Simulation summary

We ran r2SCAN molecular dynamics on the recoil ejection of Mo from the surface of initially bare Mo(100), then modified (added S: 7.6 per nm²) (kick along the outward normal to the Mo atom, which has 9 Mo-Mo and 4 Mo-S bonds to the surface and lies 1.25 Å below the highest atom, 0.79 nm² cell at 0 K, one trajectory after a recoil of 8.432 eV) and found that its E_⊥(Mo) at t = 14.14 fs is 7.41 eV, its E_⊥(Mo) at t = 26.44 fs is 5.63 eV, its E_⊥(Mo) at t = 43.42 fs is 4.42 eV, its E_⊥(Mo) at t = 62.4 fs is 3.47 eV, its E_⊥(Mo) at t = 80.4 fs is 2.60 eV and its E_⊥(Mo) at t = 105.36 fs is 1.72 eV.